## TaW2Mo [Pmma]
r2SCAN results
mean atomic volume: 16.3 Å³ per atom

## (010)-oriented ThSr2O4 surface [Pbam]
r2SCAN results
specific surface energy: 0.88 J m-2

## Mo2Co3Si [P63/mmc], (11-22) surface
RPBE results
remark: on (11−22), with the saddle 0.08 eV below the gas
RPBE activation energy for N2 dissociation from the gas phase: 0.00 eV

## In12Pd8IrRhLi10 [F-43m]
r2SCAN+rVV10 results
magnetic moment: 0.00 μ_B/atom

## Sn2Ti2N [P-3m1]
r2SCAN results
mean atomic volume: 18.1 Å³ per atom

## Si2SeS3 [I41/acd]
the study of doping limits (r2SCAN, against HSE06's band edges) results
n-type Fermi-level pinning position below the conduction band edge: -0.52 eV

## 1T-PdSe2
r2SCAN+rVV10 results
incompressibility: 64 GPa

## galena (PbS) [Fm-3m]
HSE06 results
theoretical minimum direct band gap: 0.83 eV
theoretical E_g (with SOC): 0.33 eV
experiment: smallest direct gap = 0.41 eV (rocksalt, 300 K), band gap = 0.41 eV (cubic, 298 K)

## Rh2In2Sn [P-3m1]
r2SCAN results
magnetic moment: 0.00 μ_B/atom

## AlGaSe3 [P-3m1]
r2SCAN+rVV10 results
heat of formation: -0.82 eV atom⁻¹

## AcCu3 [Immm], (010) surface
r2SCAN+rVV10 results
work function φ: 2.42 eV

## Ta3Nb2O11ClF [Cmcm]
r2SCAN+D4 results
remark: the magnetic order is undecided
largest local moment: 0.28 Bohr magnetons
spontaneous magnetization: 0.03 T
absolute DOS spin polarization at E_F: 39 %
energy change from FM to the most stable non-FM ordering: 0.0 meV per magnetic atom

## Bi8S3 [R-3m]
r2SCAN+rVV10 results
mean atomic volume: 30.8 Å³ per atom

## (201)-oriented Sn8Zn15GeSi8As32 surface [P-4]
r2SCAN results
specific surface energy: 0.74 J m-2

## Ir8Na9O24 [R-3]
r2SCAN results
shear modulus: 36 GPa
E-modulus: 95 GPa

## ZrBr2 [P-1]
r2SCAN+rVV10 results
shear modulus: 20 GPa
E-modulus: 48 GPa

## V8Nb7AsO32 [P1]
HSE06 results
heat of formation: -2.63 eV atom⁻¹

## WNb12Ta3Cu16O48 [C2]
r2SCAN results
theoretical E_gap: 0.43 eV

## Cu4FeIn3Te8 [P-4]
r2SCAN results
theoretical E_gap: 0.39 eV

## Mo2SiS6 [Cmm2]
r2SCAN+rVV10 results
mean atomic volume: 22.2 Å³ per atom

## RuSnIn14La16O48 [P1]
r2SCANh results
mean atomic volume: 13.9 Å³ per atom

## TiTlSbO6 [P312]
HSE06 results
theoretical minimum direct band gap: 3.28 eV

## WNi6Sb [P21/m]
r2SCAN results
magnetic moment: 0.00 μ_B/atom

## (01-18)-oriented Sc4N3 surface [R-3m]
r2SCAN results
work function φ: 2.50 eV

## CsAsO3 [Pbcm]
r2SCAN results
optical dielectric constant calculated with r2SCAN: 2.87

## BiTi2O [Cmmm]
r2SCAN results
mean atomic volume: 20.1 Å³ per atom

## Zr2Hf2MgLi6N8 [R-3m], neutral N vacancy (VN), N-rich
r2SCAN results
E_form: 4.33 eV

## Ruddlesden–Popper Sr3Ti2O7 [I4/mmm]
r2SCAN results
heat of formation: -3.40 eV atom⁻¹

## (010)-oriented CdIr5NiMgB2 surface [Cmmm]
r2SCAN results
H2O adsorption energy using the regularized-restored SCAN (r²SCAN) functional: -0.84 eV
NH3 adsorption energy using the regularized-restored SCAN (r²SCAN) functional: -1.22 eV
E_ads(H2O) − E_ads(NH3) (r2SCAN): 0.38 eV

## (001)-oriented Al15Zr7HfLu17C32 surface [Cm]
r2SCAN results
molecular CH4 adsorption energy (DFT, r2SCAN): -0.36 eV

## Nb2BaO6 [C2/m]
r2SCAN results
heat of formation: -3.08 eV atom⁻¹

## MgPb3Se4 [R-3m]
r2SCAN+rVV10 results
heat of formation: -0.83 eV atom⁻¹